1. one S atom on free-standing monolayer h-BN with a divacancy: rev-vdW-DF2 on r²SCAN+rVV10 geometries (remark: r2SCAN+rVV10 missed the one such barrier measured; bonds of the sheet break open; the top is no saddle, but the path's highest minimum; partly strain, at r2SCAN+rVV10's lattice constant) energy relative to the free atom (at the transition state for passing through) -6.39 eV, energy relative to an adatom on the pristine sheet (at the transition state for passing through) -5.42 eV